Rb$_{2}$ZrF$_{6}$ in P$\bar{3}$m1, electrons; HSE06+SOC (remark: The electrons are so heavy that they may hop rather than move in bands, which the calculation assumes); highest power factor over relaxation time (300 K): 7.7 ×10¹⁰ W/(m K² s); highest power factor over relaxation time (600 K): 10 ×10¹⁰ W/(m K² s); highest power factor over relaxation time (900 K): 8.9 ×10¹⁰ W/(m K² s)
SrAl$_{2}$SiO$_{3}$N$_{2}$ in P2$_{1}$2$_{1}$2$_{1}$, holes; HSE06+SOC (remark: The holes are so heavy that they may hop rather than move in bands, which the calculation assumes); highest power factor over relaxation time (300 K): 6.9 ×10¹⁰ W/(m K² s); highest power factor over relaxation time (600 K): 9.2 ×10¹⁰ W/(m K² s); highest power factor over relaxation time (900 K): 9.6 ×10¹⁰ W/(m K² s)
Ag$_{2}$CdGeTe$_{3}$Se in Cm, electrons; r2SCAN+SOC (remark: The undoped crystal's own electrons and holes change the coefficient by 10 μV/K or more up to 10¹⁹ per cm³ at 600 K and up to 10¹⁹ at 900 K, and the second set's often at heavier doping and lower temperature too. Those values hang on the gap, and on giving electrons and holes the same relaxation time. r2SCAN usually makes a gap too narrow. HSE06 gives these bands a gap of 0.50 eV); highest power factor over relaxation time (300 K): 3.4 ×10¹⁰ W/(m K² s); highest power factor over relaxation time (600 K): 12 ×10¹⁰ W/(m K² s); highest power factor over relaxation time (900 K): 22 ×10¹⁰ W/(m K² s)
CaMg$_{5}$Se$_{6}$ in C2/m, holes; r2SCAN+SOC; highest power factor over relaxation time (300 K): 7.7 ×10¹⁰ W/(m K² s); highest power factor over relaxation time (600 K): 22 ×10¹⁰ W/(m K² s); highest power factor over relaxation time (900 K): 40 ×10¹⁰ W/(m K² s)
TlClO$_{3}$ in R3m, electrons; HSE06+SOC; highest power factor over relaxation time (300 K): 18 ×10¹⁰ W/(m K² s); highest power factor over relaxation time (600 K): 52 ×10¹⁰ W/(m K² s); highest power factor over relaxation time (900 K): 77 ×10¹⁰ W/(m K² s)
Ag2In2SiS6 in Cc, electrons; r2SCAN+SOC; highest power factor over relaxation time (300 K): 2.0 ×10¹⁰ W/(m K² s); highest power factor over relaxation time (600 K): 5.4 ×10¹⁰ W/(m K² s); highest power factor over relaxation time (900 K): 9.6 ×10¹⁰ W/(m K² s)
marcasite-type OsTe$_{2}$, holes; r2SCAN+SOC (remark: The undoped crystal's own electrons and holes change the coefficient by 10 μV/K or more up to 10¹⁹ per cm³ at 900 K, and the second set's often at heavier doping and lower temperature too. Those values hang on the gap, and on giving electrons and holes the same relaxation time. r2SCAN usually makes a gap too narrow. HSE06 gives these bands a gap of 1.07 eV); highest power factor over relaxation time (with a coefficient of at least 100 microvolt per K, 300 K): 6.0 ×10¹⁰ W/(m K² s)
Bi$_{2}$GeS$_{4}$ in R$\bar{3}$m, electrons; HSE06+SOC; highest power factor over relaxation time (300 K): 2.7 ×10¹⁰ W/(m K² s); highest power factor over relaxation time (600 K): 6.3 ×10¹⁰ W/(m K² s); highest power factor over relaxation time (900 K): 14 ×10¹⁰ W/(m K² s)